Calculated properties

amorphous InGaZnO4 of low density (5.24 g/cm³), Zn atom (bonded to 4 O; 3.96 Å from the defect) at an O vacancy holding two H (charge +2; as one H on metal and a hydroxyl; the missing O was bonded to 2 In and 2 Zn; nearest metals Zn at 1.9 Å, Zn at 2.0 Å, In at 2.3 Å, In at 2.7 Å and Ga at 3.5 Å); HSE06 on r2SCAN geometries (remark: such values missed their lab check; a learned potential made the glass); electric quadrupole interaction constant C_Q(⁶⁷Zn): 28.8 MHz